First-principles data

When La6GeSe5 (C2/m) is calculated with DFT (r2SCAN), the shortest interatomic distance d_min is 3.014 Å.

When perovskite gadolinium scandium oxide is calculated with DFT (PBEsol), the max. atomic spin moment ms is 6.774 μB.

When Sb substituting for Te (site 4 of 4) in NbWMo2Te8 (P-6m2) (1 in 32) is calculated with WC (remark: doubtful: the cells may differ in a second way, such as a distortion that only some of them made, so their differences needn't come from the stated change), the electronic density of states near the Fermi level (within about 0.4 eV) is 0.398 states/eV per atom.

We ran DFT (r2SCAN) on Sb_Se (site 3 of 5) in ordered Cd0.6Hg0.4Se (Cm) (1 of 15 replaced) and found that its cell length a is 14.51 Å, its unit-cell parameter b is 4.354 Å, its lattice constant c is 10.70 Å, its ⟨d⟩ from the doped site to its 4 NNs is 2.741 Å and its change in average atomic volume is 1.141 %.